Calculated properties

ordered Hf$_{0.5}$Zr$_{0.5}$O$_{2}$ (Pc), complex formed by a C dopant on an O site and interstitial H, on the O sublattice with 1 Hf and 2 Zr neighbours, average bond length 2.11 Å, total magnetization 0 μB for q = +3 and 1 μB for q = +2, in a metastable structure at q = +2 by r²SCAN (remark: it has rearranged away from the named sites; one charge is never the lowest (negative U); this method missed its lab check) → trap level E$_{t}$ − E$_{v}$ (2+/3+) 2.15 eV, trap depth E$_{c}$ − E$_{t}$ (2+/3+) 2.32 eV
baddeleyite-type HfO$_{2}$, complex formed by a Ba dopant on a Hf site and a F dopant on an O site, 3-coordinate O site, mean O–Hf bond length 2.08 Å, spin-only moments 1 μB (charge 0) and 0 μB (charge -1) by HISS (remark: one charge is never the lowest (negative U); this method missed its lab check) → trap level E$_{t}$ − E$_{v}$ (−/0) 1.82 eV, trap depth E$_{c}$ − E$_{t}$ (−/0) 4.76 eV
cubic O$_{3}$Y$_{2}$ (Ia-3), complex formed by a Ge dopant on an Y site and the O vacancy, lowest-energy structure taken separately for each charge by r²SCAN (remark: not checked against measurements) → trap level E$_{t}$ − E$_{v}$ (−/+) 3.55 eV, ∂(ε(+1/-1) − E$_{VBM}$)/∂P 27 meV/GPa, pressure derivative of the (+1/-1) level depth below the conduction-band minimum 1 meV/GPa
C (Fd-3m), Na on C's site, net spin 2 μB at charge +1 and 3 μB at charge 0, in a metastable form at charge +1 by r²SCAN (remark: may be a broken-symmetry spin state; this method missed its lab check) → trap level E$_{t}$ − E$_{v}$ (0/+) 0.97 eV, trap depth E$_{c}$ − E$_{t}$ (0/+) 3.39 eV
rutile GeO$_{2}$, As dopant on a Ge site, spin magnetic moments of 1 and 0 μB in charge states 0 and -1, respectively by DD-r²SCAN (remark: one charge is never the lowest (negative U)) → trap level E$_{t}$ − E$_{v}$ (−/0) 4.07 eV, trap depth E$_{c}$ − E$_{t}$ (−/0) 0.93 eV